First-principles data

When rhombohedral Ca2Rh3In (R-3m, No. 166) is calculated with PBEsol with the coupling to phonons, the Sommerfeld coefficient is 11.29 mJ/(mol K²). We ran DFT (r2SCAN) on monoclinic LaAsO (C2/m, No. 12) and found that its incompressibility is 81 GPa. We ran hybrid DFT (HSE06) on double perovskite LiLa2NbO6 and found that its calculated direct gap E_g^dir is 5.16 eV. When Sm6MoO12 (R-3) (temperature: 300) is calculated with DFT (r2SCAN), the κ_L along the highest-κ direction at 300 K (r2SCAN, BTE) is 4.16 W m-1 K-1, the isotopically pure average lattice thermal conductivity at 300 K (r2SCAN, BTE) is 3.51 W m-1 K-1, the 4-phonon to total scattering rate ratio for heat-carrying modes (phonon BTE, r2SCAN, 300 K) is 7.9 %, the phonon mean free path at 50% cumulative lattice thermal conductivity at 300 K (BTE, r2SCAN) is 53.5 nm, the κ_ph,a (300 K, r2SCAN BTE) is 3.16 W m-1 K-1 and the lattice contribution to the thermal conductivity along b at 300 K (Boltzmann transport, r2SCAN meta-GGA) is 3.16 W m-1 K-1. We ran hybrid DFT (HSE06) on K5InSe4 (P21/m) and found that its calculated direct gap E_g^dir is 2.53 eV. We ran G0W0 from r²SCAN on Sn4SbTe7 (P-3m1) and found that its Fermi-level band narrowing in r2SCAN-based single-shot GW is -1 %, its occupied band width W_occ (G0W0 starting from r²SCAN) is 7.94 eV and its G0W0 quasiparticle weight at the Fermi level (r2SCAN starting point) is 0.73. We ran DFT (r2SCAN) on triclinic GaP3N6 (P-1, No. 2) and found that its formation energy from the elements is -0.50 eV atom⁻¹. We ran DFT (r2SCAN) on BeSc2S4 (Fd-3m) and found that its incompressibility is 86 GPa. We ran r²SCAN+U on orthorhombic MnPdO4 (P2_12_12, No. 18) and found that its decomposition energy ΔE_d (compound minus competing phases) is 35 meV/atom. When NaBiTe2 (Fd-3m) is calculated with r²SCAN+rVV10, the formation energy from the elements is -0.64 eV atom⁻¹. When orthorhombic zinc(II) sulfide (ZnS) (Pnma, No. 62) is calculated with hybrid DFT (HSE06), the calculated band gap is 3.49 eV. When ZnS (phase not stated) is measured, the band gap is 3.68 eV (300 K, direct). We ran HSEsol on Ag3Sn3Ge2As6 (I-43m) and found that its formation energy from the elements is -0.03 eV atom⁻¹. When monoclinic ferrous oxide (FeO) (C2/m, No. 12) is calculated with DFT (r2SCAN), the calculated band gap is 0.47 eV. We ran r²SCAN+rVV10 on RaPtH3 (C2/c) and found that its formation energy from the elements is -0.59 eV atom⁻¹. When MgS (P42/mnm) is calculated with hybrid DFT (HSE06), the calculated band gap is 4.51 eV. We ran r²SCANh on tetragonal CdZnSi2P4 (I-4, No. 82) and found that its formation energy from the elements is -0.35 eV atom⁻¹.